o-HfO2 [Pca2_1], W at the Hf position, in its lowest form at each charge
functional: DFT-HSE06
remark: the supercell may bias an open shell's anisotropy; not checked against measurements
dΔE_f/dε for (001) in-plane biaxial strain (positive in tension), q = +1, ε_F = 0 at the VBM: 84 meV/%
linear coefficient of E_f(ε) for uniaxial stress in the [100] direction, ε > 0 in tension, charge state +1, ε_F at the VBM: 4 meV/%

InGaZnO4 [P2/m], Rh at the Ga position, with its cations ordered, in its lowest form at each charge
functional: DFT-HSE06
remark: the supercell may bias an open shell's anisotropy; not checked against measurements
dΔE_f/dε for (001) in-plane biaxial strain (positive in tension), q = +1, ε_F = 0 at the VBM: -3 meV/%
linear coefficient of E_f(ε) for uniaxial stress in the [100] direction, ε > 0 in tension, charge state +1, ε_F at the VBM: 25 meV/%

β-Ga2O3 [C2/m], Ca on Ga's site, in its lowest form at each charge
functional: DD-r²SCAN
remark: the supercell may bias an open shell's anisotropy; not checked against measurements
dΔE_f/dε for (001) in-plane biaxial strain (positive in tension), q = +1, ε_F = 0 at the VBM: -294 meV/%
linear coefficient of E_f(ε) for uniaxial stress in the [100] direction, ε > 0 in tension, charge state +1, ε_F at the VBM: -69 meV/%

c-In2O3, complex formed by a H interstitial and N at the O position, in its lowest form at each charge
functional: DFT-r2SCAN
remark: the pair may not be bound; the supercell may bias an open shell's anisotropy; not checked against measurements
lowest (most negative or least positive) strain derivative of the formation energy among defect orientations, (001) biaxial tension, charge state +3, Fermi level at the valence band maximum: -213 meV/%
upper bound over defect orientations of the formation energy change per unit tensile biaxial strain in the (001) plane, charge +3, Fermi level at VBM: -69 meV/%
strain sensitivity of the defect formation energy under [110] uniaxial tensile stress, signed minimum over orientations (q = +3, Fermi level at VBM): -83 meV/%
max ∂E_form/∂ε for [110] uniaxial stress, tension positive, maximum taken over orientations, charge state q = +3, ε_F = VBM: -1 meV/%

α-quartz SiO2 [P3221], B on Si's site, in its lowest form at each charge
functional: DD-r²SCAN
remark: the supercell may bias an open shell's anisotropy; not checked against measurements
strain derivative of the formation energy in charge state 0 under tensile biaxial strain in the (001) plane: 25 meV/%
dE_f/dε for uniaxial stress ∥ [100] (ε > 0 in tension, q = 0, min. over orientations): -6 meV/%
highest slope of formation energy vs. tensile strain among defect orientations, uniaxial stress along [100], charge 0: 41 meV/%

beta-Si3N4 [P63/m], interstitial Rh, in its lowest form at each charge
functional: DFT-HSE06
remark: the supercell may bias an open shell's anisotropy; not checked against measurements
dΔE_f/dε for (001) in-plane biaxial strain (positive in tension), q = +1, ε_F = 0 at the VBM: -78 meV/%
linear coefficient of E_f(ε) for uniaxial stress in the [100] direction, ε > 0 in tension, charge state +1, ε_F at the VBM: -22 meV/%

theta-Al2O3 [C2/m], N on O's site, in its lowest form at each charge
functional: DFT-r2SCAN
remark: the supercell may bias an open shell's anisotropy; not checked against measurements
strain derivative of the formation energy in charge state 0 under tensile biaxial strain in the (001) plane: -85 meV/%
∂E_form/∂ε for [100] uniaxial loading with free lateral relaxation, tensile strain positive, charge 0: -28 meV/%

hexagonal La2O3 [P-3m1], complex formed by N at the O position and N at the O position, in its lowest form at each charge
functional: DD-r²SCAN
remark: the supercell may bias an open shell's anisotropy; not checked against measurements
dΔE_f/dε for (001) in-plane biaxial strain (positive in tension), q = +2, ε_F = 0 at the VBM: -87 meV/%
strain sensitivity of the defect formation energy under [100] uniaxial tensile stress, signed minimum over orientations (q = +2, Fermi level at VBM): -34 meV/%
max ∂E_form/∂ε for [100] uniaxial stress, tension positive, maximum taken over orientations, charge state q = +2, ε_F = VBM: -7 meV/%